Crystal & Space group & System & Theory & Remark & Isotropic ³¹P hyperfine coupling a [MHz] & Axial ³¹P hyperfine coupling b (A∥ = a + 2b) [MHz] \\
\hline
GaP (gallium(III) phosphide) & - & vacancy–silicon complex (V_Ga–Si_Ga), charge -1, spin 1/2, about C1 symmetry, nucleus: P with 3 Ga at 2.32 to 2.34 Å, 3.6 Å from the atom with the most spin & r2SCAN on HSE06 geometries & the isotropic part lacks core polarization & 182 & 26.8 \\
zinc-blende InP & F-43m & Na on In's site, charge -1, spin 1/2, about C3v symmetry, nucleus: P with 4 In at 2.56 Å, 3.86 Å from the atom with the most spin, mean of 3 alike & r2SCAN on HSE06 geometries & the isotropic part lacks core polarization & 34.5 & 19.4 \\